DFT results

band alignment in G0W0 (on r2SCAN's bands) predicts that the (100) surface of GePN₃ in P2₁, No. 4 (atoms: as cut) has an ionisation energy by G0W0 of 7.39 eV and an electron affinity by G0W0 of 1.34 eV.

r2SCAN+rVV10 gives V₂P₃O₁₀ in P2₁/m, No. 11 a largest atomic moment of 1.83 μB, a magnetisation of 0.00 T and a lead of parallel spins over the best other order of -7 meV per magnetic atom.

r2SCAN+rVV10 gives Sc₂NiSi₂ in C2/m, No. 12 a density of 4.25 g/cm³, an energy above competing phases of 3 meV/atom, a cohesive energy of 5.50 eV/atom and a states at Fermi level of 0.42 per eV per atom.

rev-vdW-DF2 predicts that ordered MoTe₁.₅Se₀.₅ in P3m1, No. 156 has a calculated band gap of 0.56 eV.

r2SCAN gives the (201) surface of Fe₁₁Rh₅ in P4/mmm, No. 123 a surface energy of 2.55 J/m2.

RPBE predicts that the (0001) surface of Ru₅Ir in P6̄2m, No. 189 has an adsorption energy of whole N2 in RPBE of -0.41 eV.

r2SCAN+U predicts that Sc₃MoO₆ in R3̄, No. 148 has a density of 4.50 g/cm³ and an energy above competing phases of 18 meV/atom.

r2SCAN+rVV10 predicts that the (010) surface of CsGaS2-mC16 in C2/c has a semilocal electron affinity of 1.25 eV and a semilocal ionisation energy of 5.04 eV.

r2SCAN predicts that cubic sodium tungstate has a shear modulus of 34 GPa and a Young's modulus of 86 GPa.

r2SCAN gives Ru₄Ir₃ in P6₃/m, No. 176 a density of 16.87 g/cm³, an energy above competing phases of 16 meV/atom, a cohesive energy of 6.67 eV/atom and a states at Fermi level of 0.74 per eV per atom.

r2SCAN gives Li2BeSiO4 in I-4 a density of 2.71 g/cm³, an energy above competing phases of 18 meV/atom and a cohesive energy of 5.67 eV/atom. As measured, Li2BeSiO4 (liberite, Pc) has a density of 2.69 g/cm³.

r2SCAN gives La2Rh2Au in P4/mbm a net moment of 0.00 μB/atom.